Computed values

the gas-phase reaction ZnI2 + H2S → ZnI(SH) + HI
functional: ωB97M-V//PBE0-D3(BJ)
remark: not checked against measurements; the barrier from the reactants' complex may be much higher
enthalpy of activation at 298 K (one step, relative to separated reactants): 57.9 kJ mol⁻¹
single-step activation free energy from separated reactants at 298 K and 1 bar: 94 kJ mol⁻¹
single-step activation free energy from separated reactants at 500 K and 1 bar: 119 kJ mol⁻¹
single-step activation free energy from separated reactants at 700 K and 1 bar: 143 kJ mol⁻¹

clean (10-10) facet of Ru, reaction aniline → NHPh* + H* (by N-H scission), A = 0.92 nm², P = 10 Pa
functional: transition-state theory on r2SCAN+rVV10
remark: this method missed its lab check on sticking probabilities; its electronic state is in doubt; r2SCAN+rVV10's magnetism here may be an artefact; with estimated vibrations
log10(net TOF / s⁻¹) at 150 °C, without competing reactions: 3.5
log10(net TOF / s⁻¹) at 250 °C, without competing reactions: 4.3
log10(net TOF / s⁻¹) at 350 °C, without competing reactions: 4.3
log10(net TOF / s⁻¹) at 450 °C, without competing reactions: 4.3

InGaZnO₄ (P2/m), Co_Ga center, no cation disorder, net spin moment per supercell 4 μB in charge state 0 and 3 μB in charge state -1
functional: r2SCAN meta-GGA
remark: from an extrapolated curve; such barriers missed their lab check, and real ones can be far lower
hole capture barrier Eb (classical, CCD, initial charge state q = -1): 0.17 eV

reaction Ti(N(CH3)2)* → Ti(CH3NCH2)* + H* on Si-terminated C54-TiSi2(111)
functional: RPBE//rev-vdW-DF2
remark: the barrier may be too low, as DFT didn't follow the whole path
barrier height from the adsorbed reactant to the transition state: 1.21 eV

monoclinic HfO2(001) between TaC(001) electrodes, O atom (bonded to 2 Hf at 1.92 to 1.96 Å with an angle of 110°; 2.4 Å into the monoclinic HfO2(001) from the electrode's outer plane) in a stack
functional: r2SCAN ΔSCF
remark: atoms' shifts narrowly missed their lab check; one small model of the interface; the shift's zero is unsure by a few tenths of an eV
O 1s core-level shift with respect to the mean binding energy 3–5.5 Å from the metal in m-HfO₂(001): -0.94 eV

B-Ta₂O₅ (C2/c), Ptᵢ center
functional: DD-RSH-CAM
remark: a lower state may be missing; spin-orbit coupling matters here, and is left out; less sure for a partly filled d or f shell; this method missed its lab check
E(4+/2+) - E_VBM: 3.19 eV
E_CBM - E(4+/2+): 2.46 eV
E(2+/0) - E_VBM: 3.53 eV
E_CBM - E(2+/0): 2.12 eV

AlMe2Cl adsorbed on α-cristobalite SiO2(101) with 4.9 Cl per nm², molecularly adsorbed at 0.61 per nm²
functional: RPBE-D3//r2SCAN+rVV10
remark: not checked against measurements; at best metastable, as a reacted form is lower in r2SCAN+rVV10
binding energy relative to ½ (Me2AlCl)2 in the gas phase (negative = more stable than the free molecule): 0.23 eV

coincidence interface of Al3Sc(111) with Ti-terminated TiN(111), 1:4 supercell match, relative rotation 0°, with the strain (-3.4% and -3.4%) applied to TiN
functional: r2SCAN meta-GGA
remark: this method missed its lab check; an idealized interface; the partner is strained, as a thick film wouldn't be
Wad: 3.97 J m⁻²

wurtzite AlN doped with Zr (6.25% of cation sites), charge-compensated by cation vacancies (2.08% of cation sites), (0001) growth plane, +1% biaxial strain, disorder represented by a single quasi-random Al₄₄Zr₃N₄₈ supercell
functional: HSE06 on r2SCAN+rVV10 geometries
remark: this method missed its lab check
calculated band gap (counting any defect levels): 3.73 eV

reaction GeF₂Cl(g) → GeFCl(g) + F(g)
functional: r2SCAN-D4//ωB97X-D3(BJ)
remark: not checked against measurements
bond cleavage energy at 0 K: 3.22 eV

amorphous InGaZnO_x (In/Ga/Zn molar ratio 1/1/2), O atom (bonded to 2 In and 2 Zn; 3.34 Å from the defect) at interstitial H (charge +1; as a hydroxyl; nearest metals Zn at 2.6 Å, In at 2.6 Å, In at 2.8 Å, Zn at 2.8 Å and Ga at 3.0 Å)
functional: LAK on r2SCAN geometries
remark: such values missed their lab check; a learned potential made the glass; the sign means little, as η is near 1
¹⁷O quadrupole coupling C_Q (eQV_zz/h): -3.47 MHz

diamond cubic Si, Ge_Si-Zn_Si pair, charge 0, spin 1, about Cs symmetry, nucleus: Si with 4 Si at 2.36 to 2.37 Å, 6.68 Å from the atom with the most spin, mean of 2 alike
functional: DD-PBE0 on HSE06 geometries
remark: the ground state is unsure
∫(ρ↑ − ρ↓) dV over the atom's Voronoi cell: 0.030 electrons

gas-phase reaction Si(NCO)4 + NH3 → Si(NCO)3(NH2) + HNCO
functional: PBE0-D3(BJ)
magnitude of the imaginary frequency at the transition state: 206 cm^-1
length of the N-H bond being cleaved at the first-order saddle point: 1.076 Å
length of the Si-N bond being cleaved at the first-order saddle point: 2.456 Å
transition-state N-H bond length (bond being formed): 1.604 Å
transition-state Si-N bond length (bond being formed): 1.840 Å

gaseous Ir(thd)(CO)⁻, doublet, anion of: carbonyl(2,2,6,6-tetramethyl-3,5-heptanedionato)iridium
functional: ωB97X-D3(BJ)
minimum center–ligand bond length r(Ir–O): 2.115 Å
longest Ir(center)–O(ligand) distance: 2.349 Å
centre-to-ligand Ir–C distance: 1.779 Å
smallest ∠(C–Ir–O): 107 deg
θ_max(C–Ir–O): 172 deg
O–Ir–O valence angle: 81 deg

product complex for the gas-phase silylation reaction ZrF₄ + Si₂H₆ → Zr(SiH₃)F₃ + SiH₃F, 2S+1 = 1
functional: r2SCAN-D4//ωB97X-D3(BJ)
remark: not checked against measurements
ΔH_298 with respect to the isolated reactants: 67.3 kJ mol⁻¹

CuAu-I GaAlAs₂, Be_Ga center, ordered alloy
functional: r2SCAN with HSE06 band edges
remark: this method missed its lab check
most positive stable charge state: 0.00 e
lowest charge state that is stable: -1 e

*CH₂CHCH₂ → *CH₂CCH₂ + *H over Cu(111)
functional: harmonic transition-state theory on RPBE//rev-vdW-DF2
log10 k_fwd (s⁻¹) at 200 °C: -3.4
log10 k_fwd (s⁻¹) at 300 °C: -0.5
log10 k_fwd (s⁻¹) at 400 °C: 1.5
log10 of the reverse reaction rate per site in s⁻¹ at unit coverages and 300 °C: 7.9

amorphous HfO2 with 6.7 OH per nm², reaction O-H* + Hf(NMe2)4 → O-Hf(NMe2)3* + HNMe2 (Hf(NMe2)4 = tetrakis(dimethylamido)hafnium) at a full inhibitor layer of (dimethylamino)trimethylsilane (bound by SiMe3(NMe2) + H* → SiC3H9* + C2H7N; 2.5 per nm²), 1.19 nm² cell, gas at 10 Pa
functional: transition-state theory on r2SCAN+rVV10
remark: not checked against measurements; a surface atom is drawn up, over an unknown barrier; one patch of a glass that a learned potential made; the top may be a constrained point on the way into the layer; with estimated vibrations
log10(net TOF / s⁻¹) at 150 °C, without competing reactions: -14.2
log10(net TOF / s⁻¹) at 250 °C, without competing reactions: -12.6
log10(net TOF / s⁻¹) at 350 °C, without competing reactions: -11.4

gaseous Al(NMe2)⁺, doublet, cation of: (dimethylamido)aluminium
functional: ωB97X-D3(BJ)
Al-N internuclear distance: 2.068 Å

methanol vapor adsorbed on unpassivated Ni(111), molecularly adsorbed at 1.20 per nm²
functional: rev-vdW-DF2
remark: the same calculation in r2SCAN+rVV10 missed its lab check
adsorbate binding energy Eb (more negative = stronger binding): -0.58 eV

otherwise H-covered GaN(0001), reaction NH2* + H* → NH* + H2(g) (elimination from an adsorbed fragment; the group's H leaves with the other site's H) at two neighbouring top atoms (Ga-NH2 and Ga-H), H on three top atoms in four, 1.05 nm² cell
functional: ωB97M-V//r2SCAN+rVV10
remark: not checked against measurements; the surface rearranged as it relaxed
activation energy: 2.08 eV
ΔE‡_rev (adsorbed products): 0.74 eV

ZrNiP₂ (P4/nmm), after r2SCAN structural relaxation
functional: LAK + Boltzmann transport with a constant mean free path
remark: the same calculation in r2SCAN missed its lab check; a component's sign depends on the scattering that is assumed; so anisotropic that a polycrystal's value can lie far from the mean
ordinary RH (B ∥ a, B → 0, 295 K): -2.34 ×10⁻¹⁰ m³/C
295 K low-field ordinary Hall coefficient (B along c, electrons negative, holes positive): -4.23 ×10⁻¹⁰ m³/C
direction-averaged ordinary low-field Hall coefficient RH at 295 K (negative for electrons): -2.97 ×10⁻¹⁰ m³/C

bare TiN(100) slab, reaction [C4H3S]* + Ru(EtCp)2 → EtCp* + [C4H3S]Ru(EtCp)* (Ru(EtCp)2 = bis(ethylcyclopentadienyl)ruthenium) at a full inhibitor layer of thiophene (bound by thiophene → C4H3S* + ½ H2; 3.9 per nm²), less one molecule per cell,, A = 1.78 nm², P = 10 Pa
functional: transition-state theory on optB88-vdW//r2SCAN+rVV10
remark: not checked against measurements; from a constrained structure, not a true saddle; the final products' energy is unknown; with estimated vibrations
log10(net TOF / s⁻¹) at 150 °C, without competing reactions: -30.4
log10(net TOF / s⁻¹) at 250 °C, without competing reactions: -24.2
log10(net TOF / s⁻¹) at 350 °C, without competing reactions: -20.4

free-standing α-Al₂O₃(0001) slab (corundum, R-3c) with 8 cation layers, planes indexed in a 4.8 Å × 4.8 Å × 13.0 Å cell, no surface passivation, after in-plane cell relaxation, using pre-relaxation areas
functional: r2SCAN+rVV10
remark: not checked against measurements
mean cation Bader charge QB in cation layer 1 from the surface, averaged over the upper and lower faces: 2.48 e
mean cation Bader charge QB in cation layer 2 from the surface, averaged over the upper and lower faces: 2.52 e
mean cation Bader charge QB in cation layer 3 from the surface, averaged over the upper and lower faces: 2.52 e
mean cation Bader charge QB in cation layer 4 from the surface, averaged over the upper and lower faces: 2.52 e

CdI2-type VI₂
functional: rev-vdW-DF2
remark: open d shells are described poorly without a U; only collinear orders in a small cell were searched
M_tot per f.u.: 3 μ_B
largest atom-resolved magnetic moment: 2.80 μ_B

bimolecular gas-phase abstraction step SiCl₃ + MoOCl₄ → SiCl₄ + MoOCl₃
functional: ωB97X-D3(BJ)
Mo–Cl interatomic distance for the bond that reacts in the first reactant: 2.27 Å
BO_Mayer(Mo–Cl) of the reacting bond in reactant 1: 1.09
first reactant's Hirshfeld charge on molybdenum: 0.82 e

gas-phase reaction HfI(NMe2)3 → Hf(NMe2)3 + I
functional: a collision-limit estimate on ωB97M-V//PBE0-D3(BJ)
remark: not checked against measurements
log10 of an upper bound on the high-pressure rate constant in s⁻¹ at 200 °C: -27.0
log10 of an upper bound on the high-pressure rate constant in s⁻¹ at 300 °C: -19.3
log10 of an upper bound on the high-pressure rate constant in s⁻¹ at 400 °C: -13.9

the reaction MoO2F2* + H* → MoO2F* + HF* on Mo(110)
functional: harmonic transition-state theory on RPBE//rev-vdW-DF2
remark: only an estimate, as no saddle converged
log10 of the forward rate constant in s⁻¹ at 200 °C, per site at unit coverages: -5.7
log10 of the forward rate constant in s⁻¹ at 300 °C, per site at unit coverages: -2.1
log10 of the forward rate constant in s⁻¹ at 400 °C, per site at unit coverages: 0.5
log10 of the reverse reaction rate per site in s⁻¹ at unit coverages and 300 °C: 7.6

an intermediate of the gas-phase ligand exchange RuCl4 + BH3 → RuHCl3 + BH2Cl, singlet, with both the old and the new bonds
functional: ωB97M-V//ωB97X-D3(BJ)
remark: not checked against measurements; a ground state's spin is unsure
ΔH_298 with respect to the isolated reactants: -96.7 kJ mol⁻¹

reaction Ti(CH3)Cl3(g) + 5 Al(CH3)2Cl(g) + 7/2 H2(g) → TiAl(s) + 4 Al(CH3)Cl2(g) + 7 CH4(g)
functional: optB88-vdW//rev-vdW-DF2
remark: this method missed its lab check, putting depositions too far uphill
electronic energy change of the reaction, ΔE: -4.43 eV
ΔrG at 200 °C, pi = 1 bar for every gas: -4.01 eV
ΔrG at 300 °C, pi = 1 bar for every gas: -4.04 eV
ΔrG at 400 °C, pi = 1 bar for every gas: -4.05 eV

gaseous IrO2F⁻, doublet, anion of: fluorodioxoiridium
functional: ωB97X-D3(BJ)
centre-to-ligand Ir–O distance: 1.725 Å
Ir-F internuclear distance: 1.930 Å
F-Ir-O bond angle: 118 deg
O–Ir–O valence angle: 124 deg

a-TiO₂ (4.1 OH/nm²), reaction O-H* + Hf(MeCp)2Me(OMe) → O-Hf(MeCp)2(OMe)* + CH4 (Hf(MeCp)2Me(OMe) = methoxo(methyl)bis(methylcyclopentadienyl)hafnium), 1.46 nm² surface unit cell
functional: rev-vdW-DF2//r2SCAN+rVV10
remark: r2SCAN+rVV10 missed its lab check on barriers; one patch of a glass that a learned potential made
activation energy from the adsorbed state: 0.41 eV
ΔE‡ relative to the separated reactants: -0.91 eV